Computed values

HgZnS₂(010) surface [#33], t_film = 4.0 Å | SevenNet-0+D3(BJ) (machine-learned potential) | specific surface energy 0.39 J/m²
Cs2RbK2LiBi2 [R3m] | DFT (r2SCAN) | Debye temperature derived from elastic moduli 113.4 K
AgSbS(100) surface [#62], t_film = 18.5 Å | PET-MAD-S 1.6 (machine-learned potential) | specific surface energy 0.24 J/m²
ZnInNO [#29] | DFT (r2SCAN) | enthalpy of formation -0.83 eV per atom